DFT results

Q: What does r²SCAN+rVV10 give for one Ir atom on free-standing graphene with a single C vacancy, at 6% biaxial tension (remark: not checked against measurements; leaving the opening costs more)?
A: The barrier to pass through the sheet from where it lands is 1.08 eV.

Task: estimate the r²SCAN+rVV10 result for one Y adatom on free-standing monolayer 1H-MoS₂ with a 21.8° pentagon/heptagon tilt grain boundary (Mo-Mo bonded) (remark: not checked against measurements).
Answer: barrier to pass through the sheet from where it lands 4.26 eV

Q: What does RPBE on r²SCAN+rVV10 geometries give for V single atom on pristine 1H-phase WSe₂ monolayer, free-standing (remark: not checked against measurements; the top is a crossing of two electronic states; a trap on the path costs more to leave; assumes that the spin changes freely)?
A: The barrier to pass through the sheet from where it lands is 1.20 eV.

Q: What does HSE06+rVV10 on r²SCAN+rVV10 geometries give for one Zn adatom on free-standing graphene with a H-saturated four-atom hole (one C and its three neighbours removed), one H per each of 6 edge atoms (remark: not checked against measurements)?
A: The barrier to pass through the sheet from where it lands is 1.61 eV.

Task: estimate the rev-vdW-DF2 on r²SCAN+rVV10 geometries result for Al adatom on freestanding 1H-MoS₂ (monolayer, ε = 4% biaxial tension) with one S vacancy on each side, nearest to each other (remark: not checked against measurements).
Answer: barrier to pass through the sheet from where it lands 1.73 eV

Task: estimate the rev-vdW-DF2 on r²SCAN+rVV10 geometries result for Pd/1H-MoSe₂ monolayer with one upper-face Se monovacancy (one Pd atom, no substrate) (remark: not checked against measurements).
Answer: barrier to pass through the sheet from where it lands (from above) 4.66 eV and barrier to pass through the sheet from where it lands (from below) 2.53 eV

Task: estimate the HSE06+rVV10 on r²SCAN+rVV10 geometries result for one Bi atom on free-standing pristine monolayer 1T-SnS2 (remark: not checked against measurements).
Answer: barrier to pass through the sheet from where it lands 3.47 eV and barrier to pass through the sheet from its deepest site 3.81 eV

Task: estimate the r²SCAN+rVV10 result for single Fe atom on freestanding monolayer h-BN with a tetravacancy (one B and its three nearest neighbours missing) (remark: not checked against measurements; the atom falls into the opening, which then holds it; leaving the opening costs more).
Answer: barrier to pass through the sheet from where it lands 0.00 eV

Task: estimate the RPBE on r²SCAN+rVV10 geometries result for lone manganese adatom on suspended monolayer 1H-MoSe₂ with one oxygen dopant replacing an Se atom of the upper face (remark: not checked against measurements; assumes that the spin changes freely).
Answer: barrier to pass through the sheet from where it lands (from above) 1.90 eV and barrier to pass through the sheet from where it lands (from below) 1.38 eV

Q: What does RPBE on r²SCAN+rVV10 geometries give for one V atom on free-standing graphene with a divacancy whose 4 rim atoms are replaced by N (remark: not checked against measurements; leaving the opening costs more)?
A: The barrier to pass through the sheet from where it lands is 0.26 eV.

Task: estimate the RPBE on r²SCAN+rVV10 geometries result for Pt/1H-MoSe₂ monolayer with one upper-face Se monovacancy (one Pt atom, no substrate) (remark: not checked against measurements).
Answer: barrier to pass through the sheet from where it lands (from above) 4.54 eV and barrier to pass through the sheet from where it lands (from below) 1.86 eV

Task: estimate the HSE06+rVV10 on r²SCAN+rVV10 geometries result for one Re atom on defect-free freestanding single-layer GaS (remark: not checked against measurements; may not be converged; a trap on the path costs more to leave; the highest hop lies on one face, not in the crossing).
Answer: barrier to pass through the sheet from where it lands 0.05 eV